Within optB88-vdW, a neutral Nb-on-W antisite in NbWSe4 [P-6m2] (24-atom cell, from the pure elements) (remark: doubtful: it includes the strain energy of another functional's geometry) is found to have a ΔEf of -0.91 eV.
A neutral Cu vacancy (next to 4 Al, 2 Cu and 6 Ni) in Ni3Cu3Al2 [P-4m2] (32-atom cell, from the pure elements) was studied in PBEsol, where its ΔEf equals 1.33 eV.